{"compound": "CaYIrRh₃ intermetallic", "space_group": "R3m", "system": "applied [0001]–[1-100] shear of +3.6%", "method": "vdW-DF-cx", "density of states within about 0.2 eV of the Fermi level [states/eV per atom]": 0.828, "energy relative to the unstrained cell [meV/atom]": 4.226, "shear stress [GPa]": 2.138}